Computed values

HCHO adsorbed on Mo(110) precovered with 12.5 CO per nm², 1.12 nm² cell by r2SCAN+rVV10//rev-vdW-DF2 (remark: the same calculation in rev-vdW-DF2 missed its lab check on clean surfaces) → adsorption energy, with more negative values meaning stronger binding -1.51 eV, ΔΔE_ads vs. clean surface (positive = weaker binding) 1.17 eV